Computed values

| Crystal | Symmetry | System | Method | Remark | Result |
|---|---|---|---|---|---|
| monoclinic Al₂Cu | #11 | - | r2SCAN+D4 | - | electronic density of states near the Fermi level (within about 0.2 eV) 0.276 states/eV per atom |
| Ag2O3 | Fdd2 | Pd substituting for Ag, 1 in 12 | SOGGA | doubtful: it includes the strain energy of another functional's geometry | ΔE_sub -0.45 eV |
| (100)-oriented tetragonal La₃Pd₂Si₂N₃ surface | #139 | film 5.8 angstroms in thickness | r2SCAN meta-GGA | - | E_surf 1.37 J/m2 |
| SrSn2Te3 | Pmc21 | - | r2SCAN meta-GGA | doubtful | m_h* (harmonic average over directions) 0.328 m_e |
| Ga3AlP2As2 | Fmm2 | S substituting for P, 1 in 8 | r2SCAN meta-GGA | - | a 7.886 Å; unit cell dimension b 7.896 Å; cell length c 11.11 Å; mean dopant-site bond length (CN = 4) 2.461 Å; relative change in volume per atom 0.411 % |
| tetragonal NaPdTl₂F₆ | #139 | - | PET-MAD-S 1.6 (machine-learned potential) | - | K_0 48 GPa |
| (0001)-oriented Sm-type lithium surface | - | film 7.4 angstroms in thickness | r2SCAN meta-GGA | - | electronic density of states near the Fermi level (within about 0.2 eV) 0.493 states/eV per atom |
| rhombohedral ordered Hf₀.₇₅Zr₀.₂₅S₂ | #166 | - | r2SCAN+D3(BJ) | - | computed bandgap energy 1.20 eV |
| Zr₃S₂Se₃Te | - | point defect Se_Zr (q = 0) (next to 1 S, 4 Se and 1 Te) in a sheet, vs. pure elements, 27 atoms/cell | DFT (PBEsol) | - | defect formation enthalpy ΔH_f 4.74 eV |
| Rb3KH4 | Pm-3m | neutral H vacancy (next to 6 Rb), 32-atom cell | DFT (PBEsol) | - | computed widest gap in the density of states around E_F 2.225 eV; computed ε(lowest unoccupied) − ε(highest occupied) 0.086 eV |
| (100)-oriented tetragonal TaWAu surface | #129 | film 6.6 angstroms in thickness | HSE06 hybrid DFT | - | computed bandgap energy 0.00 eV |
| La3NiIr2Zn3 | P-62m | - | PET-OMat-S (machine-learned potential) | - | K_0 85 GPa |
| (11-20)-oriented trigonal BaLa₂Co surface | #164 | film 10.1 angstroms in thickness | DFT (PBEsol) | - | electronic density of states near the Fermi level (within about 0.2 eV) 1.327 states/eV per atom |
| (10-11)-oriented rhombohedral W₇Co₆ surface | #166 | film 4.1 angstroms in thickness | r2SCAN+rVV10 | doubtful: it includes the strain energy of another functional's geometry | E_surf 3.95 J/m2 |
| BeZn2Te3 | - | (100) film, about 8 Å thick ({110} on the underlying cubic axes) | HISS | - | ionization energy 6.00 eV |
| (001)-oriented tetragonal PtPd₄Cu₄ surface | #139 | film 3.7 angstroms in thickness | EAM (force field) | - | E_surf 1.82 J/m2 |